Simulation summary

compound  space group  system  method  remark  result
(101̄0) facet of LaCl₃  -  reaction La* + THF(g) → La(THF)* at a top La atom (originally bonded to 8 Cl), 1.96 nm² surface cell  r2SCAN+rVV10  not checked against measurements  reaction energy of the ligand's uptake -1.25 eV
the gas-phase dissociation AlCl(OSiMe3) → AlCl + OSiMe3  -  -  B2GP-PLYP-D3(BJ)//ωB97X-D3(BJ)  not checked against measurements  energy required to break the bond at T = 0 K 3.80 eV
H interstitial in amorphous In-Ga-Zn-O (In:Ga:Zn = 10:1:1)  -  charge state +1, H forms a hydroxyl on an O with three In neighbours (2.24, 2.28, 2.36 Å), nearest other O 2.29 Å from H  r2SCAN  a learned potential made the glass; this method's wavenumbers just missed their lab check  harmonic O-H stretching frequency 3621 cm-1; r(O–H) 0.974 Å; q_Bader(H) 0.59 e
W_3 on α-cristobalite SiO₂(101) with 4.9 Cl/nm²  -  without surface reaction  r2SCAN+rVV10  this method missed its lab check; rests on an intact structure that is metastable against reacting with the surface  energy of the heaped or upright form less the flat-lying form -0.13 eV
the reaction COH* → OH* + C* on Sc/Si-terminated ScSi(010) (axes c < a < b)  -  -  harmonic transition-state theory on r2SCAN+rVV10//rev-vdW-DF2  the same calculation in rev-vdW-DF2 missed its lab check on barriers; no saddle, as the path falls straight to the products  log10 k_b (s⁻¹ per site, unit coverages) at 300 °C -2.6
hexagonal ruthenium (Ru)  P6₃/mmc  As substituting for Ru at the I1 intrinsic stacking fault on (0001)  r2SCAN  this method missed its lab check; the reference site may not be converged  change in fault energy per 1% of sites, estimated for a dilute random solid solution -20.2 mJ/m²
amorphous Hf2Si2O5N2  -  reaction Hf-N + H2O → Hf-OH + H-N of one molecule with one Hf-N bond, at one 2.08 Å bond picked as typical, with the attacked Hf bonded to 5 O and 2 N, and the leaving N to 1 Si and 2 Hf at angles of 106° and 122° to the bond  r2SCAN+rVV10  not checked against measurements; a learned potential made the glass; other bonds change too; the search is unsure in glasses with a metal  energy of the unreacted molecule adjacent to the bond vs. the isolated molecule and guest-free glass -0.89 eV
removal of one hydrogen atom from an isolated CHFCl molecule to leave CFCl  -  -  CCSD(T)//ωB97X-D3(BJ)  not checked against measurements  energy required to break the bond at T = 0 K 3.17 eV
substitutional defect Ti_Hf in an unsupported 1T-HfS₂ sheet one monolayer thick  -  -  r2SCAN+rVV10  not checked against measurements  formation energy when neutral (from hcp Ti and hcp Hf) 1.03 eV
amorphous mixed oxide of indium, gallium and zinc in the atomic proportions 1:1:2  -  O atom (neighbours Ga at 1.85 Å (which has 4 O), Zn at 1.99 Å (4 O), Zn at 2.04 Å (4 O), Zn at 2.22 Å (4 O); 2.37 Å from the defect) at interstitial H (charge -1; as H on metal; nearest metals Zn at 1.7 Å, In at 1.9 Å, Zn at 2.3 Å, Zn at 2.9 Å and Ga at 3.1 Å)  r2SCAN  not checked against measurements; a learned potential made the glass; usually not the lowest form at this charge; includes a lasting rearrangement of the glass; without the cell's charged background, about 0.2 eV higher per unit of positive charge; with the core hole its sign may differ  O 1s binding energy shift without final-state effects, relative to the O average in the defect-free film -0.15 eV; change in the atom's initial-state O 1s binding energy on introducing the defect -0.59 eV
BuSH adsorbed on diamond(100)-(2×1), with one H on each dimer atom  -  undissociated, 0.99 molecules/nm²  r2SCAN+rVV10  -  Q_Bader(adsorbate), net -0.01 e; adsorbate-induced shift of the vacuum level 0.18 eV
pristine NiSi(010) in the Pnma setting with b as the smallest lattice parameter  -  Cl atom (in Cl3Ti; bonded to Ti, and to Ni of the surface) of reacted TiCl4 (split into Cl3Ti (on Ni and Si) and Cl (on Si)), surface coverage 0.89 nm⁻²  r2SCAN+rVV10  the thin slab distorts; the surface is metastable, as it has a lower form; other products may be lower  Cl–Ti bond length 2.32 Å; interatomic distance of the Cl-Ni bond (adsorbate to substrate) 2.30 Å; vertical position with respect to the top non-H surface atom prior to adsorption 2.5 Å
gaseous CN  -  name: cyano radical  ωB97M-V//ωB97X-D3(BJ)  -  C 2p character of the added electron's orbital in the geometry-optimised anion 38 %; C 2s character of the added electron's orbital in the geometry-optimised anion 35 %; N 2p character of the added electron's orbital in the geometry-optimised anion 17 %; excess-electron MO fraction outside the free atoms' occupied AO shells (optimized anion) 8 %; RMS radius of the excess-electron orbital in the relaxed anion 1.3 Å
aqueous conversion of [Co(C3H5NO2S)(H2O)3] (octahedral, quartet, ligand bound by 1 amine N, 1 carboxyl O and 1 thiol S) to [Co(C3H5NO2S)(H2O)4] (octahedral, quartet, ligand bound by 1 amine N and 1 thiol S)  -  balanced by liquid water; ligand, in any protonation state: L-cysteinate  PBE0-D3(BJ)/SMD//B3LYP-D4 with no outer waters  not checked against measurements  standard Gibbs energy change at 25 °C 15.8 kJ mol⁻¹
hexagonal tantalum nitride (TaN)  P6̄m2  WC-type structure, in hydrostatic tension  RPBE  not checked against measurements; in r2SCAN an instability sets in before the peak  theoretical strength in hydrostatic tension at the first true-stress peak 52.4 GPa; mean linear engineering strain corresponding to the ideal strength 16 %
bare W(110) surface  -  ordered monolayer of the carboxylic acid C12H24O3 (R-COOH → RCOO* + ½ H2, R = 11-hydroxyundecyl), packing density 4.72 molecules/nm², 1 per supercell  rev-vdW-DF2  -  tail gauche bond count 0 per cell; mean count of surface attachment bonds 2 per molecule; average O–W bond length (molecule–surface) 2.11 Å